Relaxed structures from a DFT study of B on Si's site in SiC (P63mc)

They can include metastable forms and reference structures, such as a clean host or a free molecule. Learned potentials proposed many of the starting structures, and made any amorphous part.

A periodic cell (BC48Si47, net moment 1 μB), relaxed in HSE06:
96
Lattice="0 0 10.0772 9.2335 5.3309 0 0 10.6619 0" pbc="T T T"
Si 0.005 0.029 0.03
Si 1.516 2.645 0.031
Si 3.071 5.325 0.004
Si 7.696 13.336 0.005
C 7.598 8.049 1.848
C 0.004 0.136 1.936
C 1.425 2.59 1.938
C 4.596 2.663 1.888
C 0.003 5.332 1.887
C 3.06 5.313 1.893
C 6.154 5.327 1.887
C 1.528 8.013 1.887
C 4.605 7.998 1.884
C 3.075 10.663 1.882
C 6.15 10.667 1.885
C 7.699 13.349 1.893
Si 3.056 1.769 2.523
Si 1.514 4.403 2.531
Si 4.61 4.44 2.522
Si 7.714 4.481 2.53
Si 3.064 7.101 2.523
Si 6.147 7.09 2.524
Si 1.533 9.795 2.523
Si 4.613 9.774 2.52
Si 7.708 9.786 2.526
Si 9.231 12.444 2.521
Si 6.153 12.452 2.524
B 0.245 1.636 2.616
C 0.028 1.761 4.271
C 1.538 4.446 4.42
C 4.616 4.44 4.417
C 7.691 4.44 4.419
C 0.001 7.109 4.416
C 3.079 7.108 4.417
C 6.159 7.101 4.409
C 1.541 9.771 4.412
C 4.618 9.771 4.413
C 7.702 9.772 4.41
C 3.08 12.437 4.412
C 6.155 12.436 4.417
Si 1.528 2.661 5.01
Si 0.002 5.332 5.042
Si 3.078 5.33 5.041
Si 6.156 5.328 5.042
Si 9.232 5.342 5.009
Si 1.54 7.998 5.039
Si 4.623 7.994 5.036
Si 7.725 7.978 4.983
Si 3.078 10.661 5.036
Si 6.16 10.656 5.037
Si 4.615 13.325 5.04
Si 7.695 13.327 5.041
C 0.001 0.009 6.907
C 1.532 2.66 6.907
C 4.614 2.666 6.93
C 0.001 5.33 6.929
C 3.078 5.327 6.932
C 6.157 5.33 6.93
C 1.537 7.998 6.93
C 4.617 7.994 6.925
C 7.711 7.987 6.892
C 3.076 10.662 6.923
C 6.158 10.662 6.925
C 7.698 13.329 6.932
Si 6.168 8.878 7.536
Si 1.536 0.891 7.553
Si 0.004 3.549 7.552
Si 3.066 3.546 7.561
Si 6.155 3.553 7.559
Si 1.54 6.22 7.559
Si 4.619 6.216 7.559
Si 7.701 6.22 7.552
Si 0.001 8.899 7.561
Si 3.079 8.887 7.554
Si 4.615 11.548 7.555
Si 7.698 11.551 7.559
C 1.539 0.889 9.447
C 3.08 8.886 9.449
C 6.153 8.887 9.439
C 4.618 11.549 9.45
C 3.061 3.545 9.467
C 0 3.555 9.452
C 6.152 3.552 9.454
C 1.54 6.225 9.454
C 4.614 6.215 9.454
C 7.695 6.22 9.451
C -0.001 8.905 9.467
C 7.698 11.556 9.454
Si 4.609 2.664 10.076
Si 0.002 5.333 10.076
Si 6.154 5.328 10.076
Si 1.536 8.004 10.076
Si 4.615 7.993 10.071
Si 7.7 7.993 10.059
Si 3.075 10.663 10.069
Si 6.159 10.665 10.071

A periodic cell (BC48Si47, net moment 1 μB), relaxed in DD-RSH-CAM with forces of up to 0.13 eV/Å left:
96
Lattice="0 0 10.0772 9.2335 5.3309 0 0 10.6619 0" pbc="T T T"
Si 0.006 0.029 0.029
Si 1.516 2.645 0.03
Si 3.071 5.325 0.004
Si 7.696 13.336 0.004
C 7.596 8.05 1.847
C 0.004 0.136 1.936
C 1.425 2.59 1.938
C 4.596 2.664 1.887
C 0.003 5.332 1.887
C 3.06 5.313 1.893
C 6.154 5.327 1.887
C 1.528 8.012 1.887
C 4.604 7.998 1.884
C 3.075 10.663 1.882
C 6.149 10.667 1.884
C 7.699 13.349 1.893
Si 3.057 1.769 2.523
Si 1.514 4.403 2.531
Si 4.61 4.44 2.522
Si 7.714 4.481 2.531
Si 3.063 7.101 2.523
Si 6.146 7.09 2.524
Si 1.534 9.794 2.523
Si 4.612 9.774 2.52
Si 7.707 9.787 2.526
Si 9.23 12.443 2.521
Si 6.153 12.452 2.524
B 0.247 1.634 2.617
C 0.029 1.76 4.271
C 1.538 4.446 4.42
C 4.616 4.44 4.417
C 7.691 4.44 4.42
C 0.001 7.109 4.416
C 3.079 7.107 4.417
C 6.159 7.101 4.409
C 1.541 9.771 4.412
C 4.618 9.772 4.413
C 7.702 9.772 4.41
C 3.08 12.437 4.413
C 6.156 12.436 4.417
Si 1.528 2.661 5.01
Si 0.002 5.332 5.042
Si 3.078 5.33 5.041
Si 6.156 5.328 5.042
Si 9.232 5.342 5.01
Si 1.54 7.998 5.039
Si 4.623 7.994 5.036
Si 7.724 7.978 4.983
Si 3.078 10.661 5.036
Si 6.16 10.656 5.037
Si 4.615 13.325 5.04
Si 7.695 13.327 5.041
C 0.001 0.009 6.907
C 1.531 2.66 6.907
C 4.614 2.666 6.93
C 0.001 5.33 6.929
C 3.078 5.327 6.932
C 6.158 5.33 6.93
C 1.537 7.998 6.93
C 4.617 7.994 6.924
C 7.711 7.987 6.892
C 3.076 10.662 6.923
C 6.157 10.662 6.925
C 7.698 13.329 6.932
Si 6.167 8.878 7.536
Si 1.536 0.891 7.553
Si 0.004 3.549 7.552
Si 3.066 3.546 7.561
Si 6.156 3.553 7.559
Si 1.54 6.22 7.559
Si 4.619 6.216 7.559
Si 7.701 6.22 7.552
Si 0.001 8.899 7.561
Si 3.079 8.887 7.554
Si 4.615 11.549 7.555
Si 7.698 11.551 7.559
C 1.539 0.889 9.447
C 3.08 8.886 9.449
C 6.152 8.888 9.439
C 4.618 11.549 9.45
C 3.061 3.545 9.468
C 0 3.554 9.452
C 6.152 3.552 9.454
C 1.54 6.225 9.454
C 4.614 6.215 9.454
C 7.695 6.22 9.452
C 0 8.905 9.467
C 7.699 11.556 9.454
Si 4.609 2.664 10.076
Si 0.002 5.333 10.075
Si 6.154 5.329 10.076
Si 1.536 8.004 10.076
Si 4.615 7.993 10.071
Si 7.699 7.993 10.059
Si 3.075 10.663 10.069
Si 6.159 10.665 10.071

A periodic cell (BC48Si47, charge +1, net moment 2 μB), relaxed in DD-RSH-CAM with forces of up to 0.15 eV/Å left:
96
Lattice="0 0 10.0772 9.2335 5.3309 0 0 10.6619 0" pbc="T T T"
Si 0.011 0.037 0.034
Si 1.517 2.647 0.034
Si 4.612 2.667 0.001
Si 0.003 5.333 0.001
Si 3.071 5.328 0.005
Si 6.156 5.335 -0.001
Si 1.538 8.008 0.001
Si 7.698 13.34 0.005
C 7.579 8.062 1.838
C 0.014 0.131 1.94
C 1.428 2.587 1.939
C 4.596 2.666 1.886
C -0.001 5.335 1.885
C 3.056 5.311 1.891
C 6.153 5.326 1.885
C 1.529 8.011 1.886
C 4.606 7.994 1.882
C 3.082 10.659 1.883
C 6.15 10.674 1.881
C 7.698 13.356 1.89
Si 3.061 1.768 2.523
Si 1.51 4.405 2.532
Si 4.609 4.443 2.52
Si 7.716 4.49 2.534
Si 3.064 7.104 2.52
Si 6.145 7.092 2.523
Si 1.541 9.794 2.524
Si 4.618 9.775 2.519
Si 7.702 9.793 2.521
Si 9.231 12.449 2.519
Si 6.154 12.458 2.52
B 0.272 1.621 2.624
C 0.031 1.756 4.27
C 1.534 4.44 4.422
C 4.614 4.44 4.413
C 7.693 4.442 4.42
C 0.001 7.107 4.413
C 3.076 7.102 4.413
C 6.155 7.098 4.406
C 1.546 9.769 4.413
C 4.62 9.769 4.412
C 7.702 9.772 4.406
C 3.084 12.435 4.413
C 6.159 12.438 4.413
Si -0.001 0.005 5.011
Si 1.532 2.658 5.008
Si 0 5.329 5.039
Si 3.07 5.323 5.038
Si 6.151 5.324 5.04
Si 1.536 7.995 5.04
Si 4.615 7.992 5.033
Si 7.721 7.975 4.974
Si 3.08 10.658 5.038
Si 6.158 10.656 5.032
Si 4.616 13.323 5.039
Si 7.694 13.327 5.04
C 0.005 0.008 6.907
C 1.534 2.659 6.903
C 4.616 2.664 6.927
C 0.003 5.331 6.924
C 3.074 5.325 6.927
C 6.156 5.329 6.926
C 1.539 7.999 6.928
C 4.62 7.99 6.92
C 7.711 7.985 6.885
C 3.082 10.659 6.924
C 6.162 10.661 6.919
C 7.698 13.331 6.928
Si -0.001 3.546 7.548
Si 7.696 6.216 7.548
Si 6.164 8.877 7.534
Si 1.536 0.888 7.553
Si 3.065 3.543 7.562
Si 6.151 3.551 7.563
Si 1.535 6.22 7.562
Si 4.611 6.213 7.56
Si 3.077 8.882 7.558
Si 4.617 11.546 7.557
Si 7.695 11.55 7.559
Si 9.231 14.227 7.564
C 0 3.552 9.444
C 7.696 6.219 9.444
C 3.08 8.886 9.449
C 6.155 8.886 9.434
C 1.542 11.55 9.443
C 4.619 11.55 9.448
C 3.057 3.543 9.465
C 6.151 3.555 9.453
C 1.536 6.225 9.453
C 4.611 6.214 9.451
C 7.698 11.556 9.45
C 9.232 14.241 9.466
Si 4.619 7.995 10.071
Si 7.703 7.994 10.056
Si 3.081 10.666 10.073
Si 6.162 10.666 10.071

A periodic cell (BC48Si47, charge +1), relaxed in DD-RSH-CAM with forces of up to 0.18 eV/Å left:
96
Lattice="0 0 10.0772 9.2335 5.3309 0 0 10.6619 0" pbc="T T T"
Si 0.01 0.032 0.023
Si 1.517 2.638 0.026
Si 3.068 5.324 0.001
Si 7.693 13.341 0.003
C 7.518 8.096 1.808
C 1.414 2.59 1.937
C 4.592 2.66 1.886
C 0.004 5.338 1.885
C 3.053 5.308 1.891
C 6.147 5.325 1.885
C 9.225 5.478 1.933
C 1.524 8.015 1.885
C 4.596 8.002 1.876
C 3.073 10.663 1.883
C 6.143 10.664 1.877
C 7.699 13.356 1.894
Si 1.515 4.404 2.538
Si 4.606 4.438 2.525
Si 7.711 4.482 2.536
Si 3.061 7.091 2.528
Si 6.135 7.069 2.539
Si 1.549 9.786 2.533
Si 4.621 9.766 2.525
Si 7.728 9.806 2.543
Si 3.071 12.423 2.533
Si 9.229 12.449 2.525
Si 6.162 12.461 2.53
B 0.302 1.606 2.641
C 0.037 1.757 4.268
C 1.54 4.443 4.42
C 4.617 4.44 4.415
C 7.691 4.441 4.42
C 0 7.108 4.416
C 3.078 7.104 4.415
C 6.159 7.102 4.409
C 1.544 9.768 4.413
C 4.62 9.77 4.411
C 7.703 9.773 4.41
C 3.085 12.433 4.413
C 6.159 12.439 4.416
Si -0.001 0.001 5.014
Si 1.536 2.663 5.015
Si 4.617 2.666 5.043
Si 0.008 5.335 5.044
Si 3.078 5.326 5.044
Si 6.155 5.323 5.044
Si 1.539 7.992 5.043
Si 4.617 7.993 5.036
Si 7.725 7.978 4.98
Si 3.08 10.659 5.041
Si 6.158 10.661 5.035
Si 7.698 13.329 5.044
C 0.002 0.007 6.907
C 1.534 2.656 6.907
C 4.613 2.663 6.93
C 0 5.333 6.926
C 3.077 5.326 6.931
C 6.154 5.329 6.926
C 1.537 7.997 6.93
C 4.617 7.992 6.921
C 7.712 7.987 6.884
C 3.079 10.659 6.924
C 6.16 10.662 6.921
C 7.695 13.33 6.931
Si 0.01 3.553 7.54
Si 7.7 6.215 7.539
Si 6.168 8.877 7.522
Si 1.54 11.549 7.548
Si 3.069 3.548 7.56
Si 6.154 3.553 7.56
Si 1.54 6.22 7.56
Si 4.617 6.214 7.557
Si 0.001 8.895 7.56
Si 3.08 8.883 7.553
Si 4.619 11.548 7.553
Si 7.7 11.555 7.558
C 0.004 3.555 9.443
C 7.696 6.22 9.441
C 3.078 8.886 9.449
C 6.15 8.89 9.432
C 1.544 11.548 9.444
C 4.619 11.55 9.45
C 3.057 3.543 9.468
C 6.15 3.556 9.456
C 1.537 6.224 9.456
C 4.613 6.217 9.454
C 7.697 11.559 9.456
C 9.232 14.242 9.468
Si 7.71 7.989 10.021
Si 4.608 2.664 10.073
Si 6.152 5.332 10.071
Si 1.535 8.004 10.072
Si 4.615 7.992 10.063
Si 3.081 10.66 10.067
Si 6.161 10.665 10.062
Si 9.232 10.664 10.07
